According to HSE06 on r2SCAN geometries, an O atom (bonded to 1 In, 1 Ga and 1 Zn; to 1 In, 1 Ga and 2 Zn without the defect; 2.65 Å from the defect) at an O vacancy holding one H (charge +1; as H on metal; the missing O was bonded to 1 In, 1 Ga and 1 Zn; nearest metals In at 2.0 Å, Zn at 2.0 Å, Ga at 3.4 Å, In at 3.6 Å and Zn at 4.1 Å) in amorphous InGaZnO4 with a low mass density of 4.75 g cm⁻³ (remark: such values missed their lab check; a learned potential made the glass; the sign means little, as η is near 1) has a ¹⁷O C_Q of -3.50 MHz.